Computed values

- wurtzite-type AlN with indium substituted on 16.7% and lanthanum on 16.7% of the cation sites, stress-free, Al$_{32}$In$_{8}$La$_{8}$N$_{48}$ SQS supercell, one configuration: DFT-HSE06 open-circuit LA velocity along c, v$_{L}$^D 7.79 km/s
- wurtzite Zn0.67Mg0.33O with Si on 2.08% of the cation sites and compensating vacancies on 2.08% of the cation sites, stress-free, one quasi-random Zn30Mg16SiO48 cell: DFT-r2SCAN (remark: not checked against measurements) open-circuit LA velocity along c, v$_{L}$^D 6.70 km/s
- wurtzite-type ZnO with cadmium substituted on 8.33% of the cation sites, (0001) film, +3% biaxial strain, one Zn$_{44}$Cd$_{4}$O$_{48}$ SQS: DFT (LDA) (remark: not checked against measurements) open-circuit LA velocity along c, v$_{L}$^D 5.76 km/s
- wurtzite-type ZnS with cadmium substituted on 8.33% of the cation sites, stress-free, Zn$_{44}$Cd$_{4}$S$_{48}$ SQS supercell, one configuration: DFT-PBEsol (remark: not checked against measurements) open-circuit LA velocity along c, v$_{L}$^D 5.79 km/s
- wurtzite AlN with Mg on 25% of the cation sites and Hf on 25% of the cation sites, with the dopants filling adjacent basal planes in turn, stress-free, Al24Mg12Hf12N48 cell: DFT-r2SCAN open-circuit LA velocity along c, v$_{L}$^D 7.04 km/s